r2SCAN gives HfTi2Zn9 (R-3m, rhombohedral) a largest sphere-integrated spin magnetisation of 0.99 μB. r2SCAN predicts that Sc2CoP (Amm2, orthorhombic) has a largest sphere-integrated spin magnetisation of 1.21 μB. r²SCAN+U gives CaLaTiO4 (Aem2, orthorhombic) a largest sphere-integrated spin magnetisation of 0.63 μB. r2SCAN predicts that HfFeGa5 (P4/mmm, tetragonal) has a largest sphere-integrated spin magnetisation of 1.74 μB. r²SCAN+U predicts that LiYMo3O8 (P3m1, trigonal) has a largest sphere-integrated spin magnetisation of 1.09 μB. r2SCAN gives PuMoB4 (Pbam, orthorhombic) a largest sphere-integrated spin magnetisation of 4.34 μB and a stabilization energy of the best altermagnetic state over the best competing magnetic state of -52 meV per magnetic atom. r2SCAN gives AgTeO4 (P21/c) a largest sphere-integrated spin magnetisation of 0.37 μB and a stabilization energy of the best altermagnetic state over the best competing magnetic state of -1.3 meV per magnetic atom. r2SCAN predicts that CeNiSn2 (Cmcm, orthorhombic) has a largest sphere-integrated spin magnetisation of 1.04 μB. r²SCAN+U gives Fe2B2O5 (P-1) a largest sphere-integrated spin magnetisation of 3.43 μB. r²SCAN+rVV10 predicts that U3Bi4 (I-43d) has a largest sphere-integrated spin magnetisation of 2.57 μB, an average spin splitting in the highest 1 eV of occupied states of 0.023 eV, a mean spin splitting ⟨ΔE_s⟩ of the empty bands (lowest 1 eV) of 0.038 eV, a maximum spin polarisation of the current of 22 % and a stabilization energy of the best altermagnetic state over the best competing magnetic state of 1.2 meV per magnetic atom. In the lab, it shows an ordered moment of 1.96 μB (Th3P4 type, for U, U1-4 sites, net moment along [001]). r²SCAN+U predicts that Cu2CoF6 (C2/m, monoclinic) has a largest sphere-integrated spin magnetisation of 2.62 μB. r2SCAN predicts that Cr4GaAl (Cmmm, orthorhombic) has a largest sphere-integrated spin magnetisation of 2.48 μB. r2SCAN predicts that V5Mo2Cr (Pbam) has a largest sphere-integrated spin magnetisation of 1.04 μB. r²SCAN+U+rVV10 gives Rb3Cu2Br7 (Ccce, orthorhombic) a largest sphere-integrated spin magnetisation of 0.38 μB and a stabilization energy of the best altermagnetic state over the best competing magnetic state of -14 meV per magnetic atom. r2SCAN predicts that NbMnB4 (Pbam) has a largest sphere-integrated spin magnetisation of 1.82 μB and a stabilization energy of the best altermagnetic state over the best competing magnetic state of -13 meV per magnetic atom. r2SCAN gives PdSeF6 (R-3) a largest sphere-integrated spin magnetisation of 1.39 μB. r²SCAN+U+rVV10 gives Co5(TeO3)4Br2 (C2/c, monoclinic) a largest sphere-integrated spin magnetisation of 2.58 μB and a stabilization energy of the best altermagnetic state over the best competing magnetic state of -1.8 meV per magnetic atom. r2SCAN gives MoCoGa (I4mm, tetragonal) a largest sphere-integrated spin magnetisation of 1.05 μB. r2SCAN gives Li4Pa3ZrSe8 (R-3m, rhombohedral) a largest sphere-integrated spin magnetisation of 1.29 μB. r2SCAN gives CuTi2Se4 (C2/m, monoclinic) a largest sphere-integrated spin magnetisation of 0.39 μB. r2SCAN gives Sc3WMn8 (P1, triclinic) a largest sphere-integrated spin magnetisation of 3.44 μB. r²SCAN+rVV10 gives C4H16Ga2MnN4S4 (C2/c) a largest sphere-integrated spin magnetisation of 4.23 μB and a stabilization energy of the best altermagnetic state over the best competing magnetic state of -0.8 meV per magnetic atom. r2SCAN gives CrPdPt2 (P4/mmm) a largest sphere-integrated spin magnetisation of 2.80 μB. r2SCAN gives Sc6MgAl3 (P21/m, monoclinic) a largest sphere-integrated spin magnetisation of 0.30 μB. r2SCAN gives Ti6NbSb (Amm2, orthorhombic) a largest sphere-integrated spin magnetisation of 0.79 μB. r2SCAN predicts that Mn4GaAlC2 (P-6m2, hexagonal) has a largest sphere-integrated spin magnetisation of 2.40 μB, an average spin splitting in the highest 1 eV of occupied states of 0.034 eV, a mean spin splitting ⟨ΔE_s⟩ of the empty bands (lowest 1 eV) of 0.019 eV, a maximum spin polarisation of the current of 0.0 % and a stabilization energy of the best altermagnetic state over the best competing magnetic state of 14 meV per magnetic atom. r2SCAN gives Sr3ScRu2O9 (P-3m1, trigonal) a largest sphere-integrated spin magnetisation of 1.29 μB. r2SCAN predicts that SrIrSiO6 (P312, trigonal) has a largest sphere-integrated spin magnetisation of 1.08 μB. r2SCAN predicts that Cs2KRuO4 (I-4, tetragonal) has a largest sphere-integrated spin magnetisation of 0.47 μB. r2SCAN gives V4Zn5 (I4/mmm, tetragonal) a largest sphere-integrated spin magnetisation of 0.83 μB, an average spin splitting in the highest 1 eV of occupied states of 0.059 eV, a mean spin splitting ⟨ΔE_s⟩ of the empty bands (lowest 1 eV) of 0.067 eV, a maximum spin polarisation of the current of 16 % and a stabilization energy of the best altermagnetic state over the best competing magnetic state of 2.2 meV per magnetic atom. r2SCAN predicts that MnRhSn4 (I422) has a largest sphere-integrated spin magnetisation of 3.51 μB. r2SCAN predicts that Ti2CoNiIr2Ga2 (P-4m2, tetragonal) has a largest sphere-integrated spin magnetisation of 1.54 μB.